MACE-MPA-0+D3(BJ) (machine-learned potential) run on HfSHBr (space group R3m) finished: bulk elastic modulus = 67 GPa
r2SCAN run on Sc3As2 (space group Pnma), neutral As vacancy (7-fold site), 40-atom cell finished: electronic density of states near the Fermi level (within about 0.4 eV) = 0.773 states/eV per atom
r2SCAN run on HfZrMo2O10 (space group P-1) (remark: doubtful) finished: harmonic average of the effective mass of holes over crystal directions = 0.627 m_e
HISS run on ZnGeSbP (space group I212121) (remark: doubtful) finished: electron effective mass m* = 0.20 m_e
r2SCAN run on spinel magnesium scandium selenide (space group Fd-3m), neutral Mg self-interstitial, 28-atom simulation cell (remark: doubtful: the moment doesn't fit the electron count, so bands are partly filled on this k-mesh) finished: net spin magnetic moment per cell = 0.553 μB, highest spin moment of any atom = 0.097 μB
r2SCAN run on C15 TiCo2 (space group Fd-3m), Ga substituting for Co, 6.25% Ga finished: electronic density of states near the Fermi level (within about 0.4 eV) = 1.305 states/eV per atom
PBEsol run on Zr3Nb2N5 (space group C2/m) finished: bulk elastic modulus = 287 GPa
PBEsol run on MgY4Ga3 (space group P4/mmm), Cd substituting for Mg, 1 in 4 finished: electronic density of states near the Fermi level (within about 0.4 eV) = 0.556 states/eV per atom
MACE-MPA-0 (machine-learned potential) run on GdCuO3(100) surface (space group Pnma), 12.5 Å slab finished: surface energy σ = 1.0 J/m²
r2SCAN run on CsAuH3 (space group I4/mmm), (100) surface, 9.3 Å film finished: ionization potential (IP) = 5.5 eV
SevenNet-0 (machine-learned potential) run on HfNbTi2C4(010) surface (space group Cm), 6.3 Å slab finished: surface energy σ = 3.2 J/m²
PBEsol run on Ba2Pd6SiAs(10-10) surface (space group R-3m), 7.7 Å slab finished: ionization potential (IP) = 3.7 eV
r2SCAN run on Cd4ZnS4Te (space group I-4m2) finished: a-axis length = 4.182 Å, c-axis length = 29.55 Å
r2SCAN run on CoS2O6F2 (cobalt(II) fluorosulfate) (space group P-3) finished: highest spin moment of any atom = 2.687 μB
HSEsol run on Mg5AgIn4(110) surface (space group P4/mmm), 9.2 Å slab finished: calculated band gap = 0.0 eV
GLLB-SC run on gamma-copper(I) iodide (space group F-43m) finished: calculated minimum vertical band gap = 2.609 eV [measured: band gap 2.94 eV (300 K, direct)]
r2SCAN run on WRh3(001) surface (space group Pmmn), 4.7 Å slab finished: surface energy σ = 2.6 J/m²
r²SCAN+rVV10 run on Hf3TiS4Se4 (space group Pm) finished: calculated band gap = 0.5 eV
WC run on Ti5AlPb2(101) surface (space group I4/mcm), 9.3 Å slab finished: electronic density of states near the Fermi level (within about 0.2 eV) = 1.376 states/eV per atom
HSE12s run on LaH2Cl, neutral missing H atom (6-fold site) in a sheet, 72-atom simulation cell finished: calculated widest gap in the density of states around E_F = 1.789 eV, calculated highest occupied to lowest unoccupied eigenvalue gap = 1.167 eV, net spin magnetic moment per cell = 1 μB, highest spin moment of any atom = 0.051 μB
r2SCAN run on Ca4IrO6 (space group R-3c), Si atom occupying an O lattice site, 1/24 substitution finished: calculated widest gap in the density of states around E_F = 1.238 eV, calculated highest occupied to lowest unoccupied eigenvalue gap = 0.000 eV
r2SCAN run on ZnReF6 (space group R-3), Ag atom occupying a Zn lattice site, 1/4 substitution finished: net spin magnetic moment per cell = 11 μB, highest spin moment of any atom = 1.782 μB
HSE06 run on Sr3Pt4Ge2(001) surface (space group C2/m), 8.5 Å slab finished: calculated band gap = 0.0 eV
PBEsol run on Cd3Zn5Se4Te4 (space group R3m), Br atom occupying a Se lattice site (site 2 of 4), x_Br = 25% (remark: doubtful) finished: net spin magnetic moment per cell = 0.131 μB, highest spin moment of any atom = 0.042 μB